Calculated properties

At the DFT-PBE level, ScLuTi2O6 [P-3m1] shows a formation energy from the elements of -3.22 eV per atom.
According to DFT-PBEsol, RhSr₂O₂S₂ [I4/mmm, tetragonal] has a formation energy from the elements of -1.64 eV per atom.
At the DFT-PBEsol level, In₂Cr₃ [R-3m, rhombohedral] (remark: doubtful: it includes the strain energy of another functional's geometry) shows a formation energy from the elements of 0.33 eV per atom.
According to DFT-r2SCAN, BAlAsSb [R3m, rhombohedral] (remark: doubtful: it includes the strain energy of another functional's geometry) has a formation energy from the elements of -0.06 eV per atom.
At the DFT (LDA) level, Co₂NiSi [Fm-3m, cubic] (remark: doubtful: it includes the strain energy of another functional's geometry) shows a formation energy from the elements of -0.37 eV per atom.
According to DFT-PBE, PtFe₆Ge [P4/mmm, tetragonal] has a formation energy from the elements of -0.09 eV per atom.
According to LAK, La2PtSnO6 [R-3] (remark: doubtful: it includes the strain energy of another functional's geometry) has a formation energy from the elements of -2.39 eV per atom.
At the DFT-PBEsol level, Cd2SnGeO6 [R3] shows a formation energy from the elements of -1.46 eV per atom.
According to rSCAN, ordered AlP₀.₂₅Sb₀.₇₅ [Cmmm, orthorhombic] (remark: doubtful: it includes the strain energy of another functional's geometry) has a formation energy from the elements of 0.23 eV per atom.
At the DFT-PBEsol level, LN (LiNbO₃) [C2/m, monoclinic] shows a formation energy from the elements of -2.63 eV per atom. Experimentally, LiNbO3 (hexagonal, R3c) has a formation enthalpy of -1365.2 kJ/mol (298 K).
At the DFT-PBEsol level, Sn₂C₃Si₃ [Pm, monoclinic] (remark: doubtful: it includes the strain energy of another functional's geometry) shows a formation energy from the elements of 0.66 eV per atom.
According to DFT (LDA), ZrMoMnOs [I-4m2] (remark: doubtful: it includes the strain energy of another functional's geometry) has a formation energy from the elements of 0.04 eV per atom.
According to PW91, VTi₂HfSi₄ [Pmm2, orthorhombic] (remark: doubtful: it includes the strain energy of another functional's geometry) has a formation energy from the elements of -0.41 eV per atom.
At the rSCAN level, ZnPbTe₂ [R-3m, rhombohedral] (remark: doubtful: it includes the strain energy of another functional's geometry) shows a formation energy from the elements of -0.32 eV per atom.
At the PBE+D3(BJ) level, NbZrHfN₃ [P3m1, trigonal] shows a formation energy from the elements of -1.60 eV per atom.
According to PBE+U, NaSbVO₄ [P4₃22, tetragonal] has a formation energy from the elements of -1.96 eV per atom.